Task: estimate the DFT-LDA result for polar orthorhombic (Pca21) HfO2 with 6.25% Si on the cation sites, the dopants filling adjacent cation planes in turn, normal to the b axis (stress-free conditions, Hf30Si2O64 computational cell, concerted polarization reversal of the whole cell via the tetragonal state) (remark: the same calculation in r2SCAN+rVV10 missed its lab check; real films switch at far lower fields).
Answer: intrinsic coercive field from the maximum slope of the switching path, forward 10.6 MV/cm and homogeneous-switching coercive field from the path's steepest slope, backward 10.3 MV/cm

Task: estimate the DFT-LDA result for La-substituted polar orthorhombic Hf0.5Zr0.5O2 with La on 6.25% of cation sites and 1.56% of the O sites vacant to compensate it (zero stress, one Hf15Zr15La2O63 SQS supercell, coherent switching, oxygen moving across the cation planes, Pbcm pathway) (remark: the same calculation in r2SCAN+rVV10 missed its lab check; real films switch at far lower fields).
Answer: intrinsic coercive field from the maximum slope of the switching path, forward 17.6 MV/cm and homogeneous-switching coercive field from the path's steepest slope, backward 17.2 MV/cm

Q: What does DFT (PBEsol) give for Sc-substituted polar orthorhombic Hf0.5Zr0.5O2 with Sc on 6.25% of cation sites and 1.56% of the O sites vacant to compensate it (0% biaxially strained (111) film, disorder represented by a single Hf15Zr15Sc2O63 SQS, concerted polarization flip along the tetragonal pathway) (remark: the same calculation in r2SCAN+rVV10 missed its lab check; real films switch at far lower fields)?
A: The intrinsic coercive field from the maximum slope of the switching path, forward is 11.4 MV/cm and the homogeneous-switching coercive field from the path's steepest slope, backward is 10.8 MV/cm.

Task: estimate the r2SCAN meta-GGA result for polar orthorhombic (Pca21) ZrO2 with La on 6.25% of the cation sites, Ge on 3.12% of the cation sites and compensating vacancies on 1.56% of the O sites (stress-free, one quasi-random Zr29La2GeO63 cell, uniform polarization reversal through the tetragonal structure) (remark: the same calculation in r2SCAN+rVV10 missed its lab check; probably an upper bound; real films switch at far lower fields).
Answer: intrinsic coercive field from the maximum slope of the switching path, forward 6.9 MV/cm and homogeneous-switching coercive field from the path's steepest slope, backward 4.5 MV/cm

Task: estimate the r2SCAN meta-GGA result for Pb-substituted polar orthorhombic Hf0.5Zr0.5O2 with Pb on 9.38% of cation sites and 4.69% of the O sites vacant to compensate it (unstressed, a single quasi-random Zr15Hf14Pb3O61 supercell, uniform P reversal in which polar and spacer layers trade places) (remark: the same calculation in r2SCAN+rVV10 missed its lab check; real films switch at far lower fields).
Answer: intrinsic coercive field from the maximum slope of the switching path, forward 7.0 MV/cm and homogeneous-switching coercive field from the path's steepest slope, backward 2.8 MV/cm

Q: What does DFT (PBEsol) give for Hf0.5Zr0.5O2 (Pca2₁) ((111) epitaxial film, biaxial strain of +2%, alloy modelled by one Hf16Zr16O64 SQS, spatially uniform switching by oxygen transit through the metal planes, via Pbcm) (remark: the same calculation in r2SCAN+rVV10 missed its lab check; real films switch at far lower fields)?
A: The intrinsic coercive field from the maximum slope of the switching path, forward is 16.5 MV/cm and the homogeneous-switching coercive field from the path's steepest slope, backward is 16.6 MV/cm.

Q: What does DFT-LDA give for wurtzite Al0.75Sc0.25N with Lu on 12.5% of the cation sites (stress-free, one quasi-random Al30Sc12Lu6N48 cell, uniform polarization reversal through the layered hexagonal structure) (remark: the same calculation in r2SCAN+rVV10 missed its lab check; real films switch at far lower fields)?
A: The intrinsic coercive field from the maximum slope of the switching path, forward is 9.3 MV/cm and the homogeneous-switching coercive field from the path's steepest slope, backward is 9.0 MV/cm.

Q: What does r2SCAN+rVV10 give for wurtzite AlN alloyed with B at 16.7% of the cation sites ((0001) layer under equibiaxial strain of 0%, one Al40B8N48 special quasi-random cell, domain-wall-free polarity inversion through the h-BN-like layered structure) (remark: this method missed its lab check; real films switch at far lower fields)?
A: The intrinsic coercive field from the maximum slope of the switching path, forward is 38.0 MV/cm and the homogeneous-switching coercive field from the path's steepest slope, backward is 37.6 MV/cm.

Task: estimate the DFT (PBEsol) result for wurtzite GaN alloyed with Gd at 16.7% of the cation sites ((0001) layer under equibiaxial strain of -2%, one Ga40Gd8N48 special quasi-random cell, domain-wall-free polarity inversion through the h-BN-like layered structure) (remark: the same calculation in r2SCAN+rVV10 missed its lab check; real films switch at far lower fields).
Answer: intrinsic coercive field from the maximum slope of the switching path, forward 44.5 MV/cm and homogeneous-switching coercive field from the path's steepest slope, backward 43.4 MV/cm

Q: What does DFT (PBEsol) give for Sr-substituted polar orthorhombic HfO2 with Sr on 3.12% of cation sites and 1.56% of the O sites vacant to compensate it ((001) epitaxial film, biaxial strain of +1%, alloy modelled by one Hf31SrO63 SQS, spatially uniform switching by oxygen transit through the metal planes, via Pbcm) (remark: the same calculation in r2SCAN+rVV10 missed its lab check; real films switch at far lower fields)?
A: The intrinsic coercive field from the maximum slope of the switching path, forward is 18.0 MV/cm and the homogeneous-switching coercive field from the path's steepest slope, backward is 17.9 MV/cm.

Task: estimate the r2SCAN+rVV10 result for wurtzite GaN alloyed with In at 33.3% of the cation sites ((0001) layer under equibiaxial strain of +3%, one Ga32In16N48 special quasi-random cell, domain-wall-free polarity inversion through the h-BN-like layered structure) (remark: this method missed its lab check; real films switch at far lower fields).
Answer: intrinsic coercive field from the maximum slope of the switching path, forward 29.9 MV/cm and homogeneous-switching coercive field from the path's steepest slope, backward 30.1 MV/cm

Q: What does DFT-LDA give for wurtzite GaN alloyed with Y at 33.3% of the cation sites ((0001) layer under equibiaxial strain of -2%, one Ga32Y16N48 special quasi-random cell, domain-wall-free polarity inversion through the h-BN-like layered structure) (remark: the same calculation in r2SCAN+rVV10 missed its lab check; real films switch at far lower fields)?
A: The intrinsic coercive field from the maximum slope of the switching path, forward is 33.4 MV/cm and the homogeneous-switching coercive field from the path's steepest slope, backward is 37.4 MV/cm.

Q: What does r2SCAN+rVV10 give for Ce-doped polar orthorhombic HfO2 (Pca2₁) with Ce on 3.12% of cation sites (unstressed, a single quasi-random Hf31CeO64 supercell, uniform P reversal in which polar and spacer layers trade places) (remark: this method missed its lab check; another path to the same state is lower; real films switch at far lower fields)?
A: The intrinsic coercive field from the maximum slope of the switching path, forward is 16.9 MV/cm and the homogeneous-switching coercive field from the path's steepest slope, backward is 16.9 MV/cm.

Q: What does r2SCAN meta-GGA give for O-doped wurtzite AlN with O on 6.25% of anion sites and charge-compensating vacancies on 2.08% of cation sites (stress-free conditions, Al47N45O3 computational cell, concerted polarization reversal of the whole cell via the layered hexagonal geometry) (remark: the same calculation in r2SCAN+rVV10 missed its lab check; real films switch at far lower fields)?
A: The intrinsic coercive field from the maximum slope of the switching path, forward is 31.0 MV/cm and the homogeneous-switching coercive field from the path's steepest slope, backward is 31.1 MV/cm.

Task: estimate the DFT (PBEsol) result for Gd-substituted polar orthorhombic Hf0.5Zr0.5O2 with Gd on 6.25% of cation sites and 1.56% of the O sites vacant to compensate it (+1% biaxially strained (111) film, disorder represented by a single Hf15Zr15Gd2O63 SQS, concerted polarization flip along the tetragonal pathway) (remark: the same calculation in r2SCAN+rVV10 missed its lab check; the tetragonal structure is distorted; real films switch at far lower fields).
Answer: intrinsic coercive field from the maximum slope of the switching path, forward 10.8 MV/cm and homogeneous-switching coercive field from the path's steepest slope, backward 7.8 MV/cm

Task: estimate the DFT-LDA result for the polar o-phase of ZrO2 (space group Pca2_1) doped with V at 12.5% of cation sites and charge-balanced by vacancies on 3.12% of cation sites (zero stress, one Zr27V4O64 SQS supercell, coherent switching, oxygen moving across the cation planes, Pbcm pathway) (remark: the same calculation in r2SCAN+rVV10 missed its lab check; real films switch at far lower fields).
Answer: intrinsic coercive field from the maximum slope of the switching path, forward 18.0 MV/cm and homogeneous-switching coercive field from the path's steepest slope, backward 30.8 MV/cm

Q: What does DFT (PBEsol) give for wurtzite AlN with Ca on 8.33% of the cation sites and Si on 8.33% of the cation sites ((0001) film at -2% biaxial strain, one quasi-random Al40Ca4Si4N48 cell, uniform polarization reversal through the layered hexagonal structure) (remark: the same calculation in r2SCAN+rVV10 missed its lab check; real films switch at far lower fields)?
A: The intrinsic coercive field from the maximum slope of the switching path, forward is 46.1 MV/cm and the homogeneous-switching coercive field from the path's steepest slope, backward is 47.2 MV/cm.

Task: estimate the r2SCAN meta-GGA result for wurtzite Al0.75Sc0.25N alloyed with Ga at 8.33% of the cation sites ((0001) layer under equibiaxial strain of 0%, one Al32Sc12Ga4N48 special quasi-random cell, domain-wall-free polarity inversion through the h-BN-like layered structure) (remark: the same calculation in r2SCAN+rVV10 missed its lab check; real films switch at far lower fields).
Answer: intrinsic coercive field from the maximum slope of the switching path, forward 28.3 MV/cm and homogeneous-switching coercive field from the path's steepest slope, backward 27.5 MV/cm

Task: estimate the r2SCAN+rVV10 result for charge-compensated Y/Ga co-doped polar orthorhombic ZrO2 (Pca2_1) with Y on 3.12% and Ga on 3.12% of cation sites and vacancies on 1.56% of O sites (stress-free, single Zr30YGaO63 special quasirandom structure, collective polarization reversal through the nonpolar tetragonal intermediate) (remark: this method missed its lab check; real films switch at far lower fields).
Answer: intrinsic coercive field from the maximum slope of the switching path, forward 6.8 MV/cm and homogeneous-switching coercive field from the path's steepest slope, backward 5.6 MV/cm

Task: estimate the r2SCAN+rVV10 result for HfO2 (Pca2₁) (+1% biaxially strained (111) film, homogeneous polarization reversal by polar/spacer layer interchange) (remark: this method missed its lab check; real films switch at far lower fields).
Answer: intrinsic coercive field from the maximum slope of the switching path, forward 16.5 MV/cm and homogeneous-switching coercive field from the path's steepest slope, backward 16.4 MV/cm

Q: What does DFT (PBEsol) give for wurtzite GaN co-doped with Ca (16.7% of cation sites) and Zr (16.7% of cation sites) (zero stress, one Ga32Ca8Zr8N48 SQS supercell, coherent switching path through the planar layered-hexagonal structure) (remark: the same calculation in r2SCAN+rVV10 missed its lab check; real films switch at far lower fields)?
A: The intrinsic coercive field from the maximum slope of the switching path, forward is 19.8 MV/cm and the homogeneous-switching coercive field from the path's steepest slope, backward is 20.1 MV/cm.

Q: What does r2SCAN meta-GGA give for charge-compensated Y/Ti co-doped polar orthorhombic ZrO2 (Pca2_1) with Y on 6.25% and Ti on 3.12% of cation sites and vacancies on 1.56% of O sites (stress-free, single Zr29Y2TiO63 special quasirandom structure, collective polarization reversal through the nonpolar tetragonal intermediate) (remark: the same calculation in r2SCAN+rVV10 missed its lab check; real films switch at far lower fields)?
A: The intrinsic coercive field from the maximum slope of the switching path, forward is 6.9 MV/cm and the homogeneous-switching coercive field from the path's steepest slope, backward is 6.4 MV/cm.

Q: What does r2SCAN meta-GGA give for polar orthorhombic (Pca21) HfO2 with Ca on 6.25% of the cation sites and compensating vacancies on 3.12% of the O sites (stress-free, one quasi-random Hf30Ca2O62 cell, uniform polarization reversal with oxygen crossing the cation planes, through Pbcm) (remark: the same calculation in r2SCAN+rVV10 missed its lab check; real films switch at far lower fields)?
A: The intrinsic coercive field from the maximum slope of the switching path, forward is 19.9 MV/cm and the homogeneous-switching coercive field from the path's steepest slope, backward is 19.9 MV/cm.

Task: estimate the r2SCAN meta-GGA result for Mg-substituted polar orthorhombic Hf0.5Zr0.5O2 with Mg on 3.12% of cation sites and 1.56% of the O sites vacant to compensate it (-2% biaxially strained (111) film, disorder represented by a single Zr16Hf15MgO63 SQS, concerted polarization flip along the tetragonal pathway) (remark: the same calculation in r2SCAN+rVV10 missed its lab check; the tetragonal structure is distorted; real films switch at far lower fields).
Answer: intrinsic coercive field from the maximum slope of the switching path, forward 11.3 MV/cm and homogeneous-switching coercive field from the path's steepest slope, backward 8.0 MV/cm